Computed values

Formula  Symmetry  Theory  Result
rubidium sodium ytterbium bromide Rb₂NaYbBr₆  Fm-3m, No. 225  r2SCAN+rVV10  band centre from the valence band top (filled shells, Br 4p) -1.21 eV
HgPSSe₂  P-1, No. 2  r2SCAN+rVV10  band centre from the valence band top (filled shells, S 3p) -2.42 eV
Sr3Ge2As4  C2/c  r2SCAN+rVV10  band centre from the valence band top (filled shells, As 4p) -1.76 eV
Bi₂Br₂SeTe  P3m1, No. 156  r2SCAN+rVV10  band centre from the valence band top (filled shells, Te 5p) -1.71 eV; electrons per atom (filled shells, Se 4p) 4.4; band centre from the valence band top (filled shells, Se 4p) -2.14 eV; electrons per atom (filled shells, Br 4p) 5.4; band centre from the valence band top (filled shells, Br 4p) -2.45 eV
sodium silver tin chloride NaAgSnCl₄  Imma, No. 74  r2SCAN+rVV10  band centre from the valence band top (filled shells, Cl 3p) -2.88 eV
BaAl4Te7  Pc  r2SCAN+rVV10  band centre from the valence band top (filled shells, Te 5p) -1.94 eV
Pb₂Rb₂STe₂  C2/m, No. 12  r2SCAN+rVV10  band centre from the valence band top (filled shells, Te 5s) -10.61 eV; electrons per atom (filled shells, Te 5p) 4.7; band centre from the valence band top (filled shells, Te 5p) -1.98 eV; electrons per atom (filled shells, S 3p) 5.0; band centre from the valence band top (filled shells, S 3p) -1.98 eV
potassium copper tantalum selenide K₃Cu₃Ta₂Se₈  C2/c, No. 15  r2SCAN+rVV10  band centre from the valence band top (filled shells, Se 4p) -2.62 eV
sodium silver cerium chloride NaAg₂CeCl₆  P2₁/c, No. 14  r2SCAN+U  band centre from the valence band top (filled shells, Cl 3p) -3.16 eV
rubidium beryllium tin chloride RbBeSnCl₅  C2/c, No. 15  r2SCAN+rVV10  band centre from the valence band top (filled shells, Cl 3p) -2.84 eV
RbAgPuSe3  Cmcm  r2SCAN+rVV10  band centre from the valence band top (filled shells, Pu 5f) -1.40 eV; electrons per atom (filled shells, Se 4p) 4.6; band centre from the valence band top (filled shells, Se 4p) -2.12 eV
calcium yttrium silver telluride CaYAgTe₃  Cmcm, No. 63  r2SCAN+rVV10  band centre from the valence band top (filled shells, Te 5p) -2.52 eV
CsPbGaSe3  Cmcm  r2SCAN+rVV10  band centre from the valence band top (filled shells, Ga 4s) -7.22 eV; electrons per atom (filled shells, Ga 4p) 1.7; electrons per atom (filled shells, Se 4p) 4.7; band centre from the valence band top (filled shells, Se 4p) -2.32 eV
BiHS₂  Pnma, No. 62  r2SCAN+rVV10  band centre from the valence band top (filled shells, S 3p) -2.21 eV
rubidium chromium plutonium telluride Rb₃CrPu₂Te₆  C2/m, No. 12  r2SCAN+rVV10  band centre from the valence band top (filled shells, Pu 5f) -0.65 eV; electrons per atom (filled shells, Te 5s) 1.7; band centre from the valence band top (filled shells, Te 5s) -10.34 eV; electrons per atom (filled shells, Te 5p) 4.7; band centre from the valence band top (filled shells, Te 5p) -1.96 eV
HgGeI2  R3m  r2SCAN+rVV10  band centre from the valence band top (filled shells, I 5p) -2.52 eV
ZnAl2SeS3  P1  r2SCAN  band centre from the valence band top (filled shells, S 3p) -2.38 eV
FrSb₂Te₄  P-1, No. 2  r2SCAN+rVV10  band centre from the valence band top (filled shells, Te 5p) -2.23 eV
rubidium gallium sulfide Rb₄Ga₂S₅  P-1, No. 2  r2SCAN+rVV10  band centre from the valence band top (filled shells, S 3p) -1.33 eV
barium calcium tin selenide Ba₂CaSnSe₄  P2/m, No. 10  r2SCAN+rVV10  band centre from the valence band top (filled shells, Se 4p) -1.96 eV
potassium thallium gallium bromide K₂TlGaBr₄  P2/m, No. 10  r2SCAN+rVV10  band centre from the valence band top (filled shells, Ga 4s) -2.71 eV; electrons per atom (filled shells, Ga 4p) 0.8; electrons per atom (filled shells, Br 4p) 5.6; band centre from the valence band top (filled shells, Br 4p) -1.57 eV
rubidium thallium gallium bromide Rb₂TlGaBr₄  P2/m, No. 10  r2SCAN+rVV10  band centre from the valence band top (filled shells, Ga 4s) -2.73 eV; electrons per atom (filled shells, Ga 4p) 0.8; electrons per atom (filled shells, Br 4p) 5.6; band centre from the valence band top (filled shells, Br 4p) -1.50 eV
yttrium scandium telluride Y₂Sc₄Te₉  P-3c1, No. 165  r2SCAN+rVV10  band centre from the valence band top (filled shells, Te 5p) -2.35 eV
sodium thallium silver chloride Na₂Tl₃AgCl₆  C2/m, No. 12  r2SCAN+rVV10  band centre from the valence band top (filled shells, Cl 3p) -2.42 eV
ordered GdAgSe₀.₅S₁.₅  Cm, No. 8  r2SCAN  band centre from the valence band top (filled shells, Se 4p) -2.48 eV; electrons per atom (filled shells, S 3p) 4.8; band centre from the valence band top (filled shells, S 3p) -2.87 eV
iron gallium selenide FeGa₂Se₄  I-4, No. 82  r2SCAN  band centre from the valence band top (filled shells, Se 4p) -3.16 eV
AgBHg₂S₄  Pmn2₁, No. 31  r2SCAN  band centre from the valence band top (filled shells, S 3p) -3.06 eV
thallium nickel chloride Tl₂NiCl₈  C2/m, No. 12  r2SCAN+U+rVV10  band centre from the valence band top (filled shells, Cl 3p) -1.49 eV
Fr2KPuBr6  Fm-3m  r2SCAN+U  band centre from the valence band top (filled shells, Br 4p) -2.01 eV
BaLu2Te4  Pnma  r2SCAN+rVV10  band centre from the valence band top (filled shells, Te 5s) -10.56 eV; electrons per atom (filled shells, Te 5p) 4.8; band centre from the valence band top (filled shells, Te 5p) -2.15 eV
Cl₄I₂K₂Zr  I4/mmm, No. 139  r2SCAN+rVV10  band centre from the valence band top (filled shells, Cl 3p) -2.10 eV
potassium copper tantalum sulfide K₃Cu₃Ta₂S₈  C2/c, No. 15  r2SCAN+rVV10  band centre from the valence band top (filled shells, S 3p) -2.84 eV